crystal; symmetry; system; functional; remark; result
Sc3AlO; P63/mmc; -; r2SCAN+rVV10; -; "theoretical density 3.53 g/cm3; formation energy ΔE_cp relative to the most competing phases -42 meV/atom; cohesion energy 5.44 eV/atom; total DOS at the Fermi energy 0.53 per eV per atom"
LiBr(ClO2); C2/m; -; r2SCAN+D4; without LO-TO splitting; highest phonon wavenumber at q = 0 (without LO–TO splitting) 887 cm-1
Sn2CaGe3Te6; Pm, monoclinic; -; rev-vdW-DF2; -; formation energy -0.39 eV/atom
barium silver copper telluride (BaAg2CuTe3); P4/nmm, tetragonal; -; r2SCAN meta-GGA; -; "theoretical density 6.87 g/cm3; formation energy ΔE_cp relative to the most competing phases 84 meV/atom; cohesion energy 3.24 eV/atom; total DOS at the Fermi energy 0.09 per eV per atom"
α-BiB3O6; C2; -; a fit to the RPA's screening (on r2SCAN's bands); -; range-separation parameter 1.38 Å⁻¹
MgNiF6; P312; temperature: 300; Boltzmann equation in r2SCAN+U; -; isotropic average of the lattice thermal conductivity tensor at 300 K (Boltzmann transport, r2SCAN meta-GGA) 8.02 W m-1 K-1
PaPt5 intermetallic; F-43m, cubic; -; r2SCAN meta-GGA; -; magnetization M 0.00 μB per atom
ZnMg2AsP; P2/m, monoclinic; -; r2SCAN meta-GGA; -; magnetization M 0.00 μB per atom